Simulation summary

Compound & Symmetry & Theory & Incompressibility [GPa] \\
\hline
chromium molybdenum oxide (Cr2MoO7) & Cm & DFT-r2SCAN & 142 \\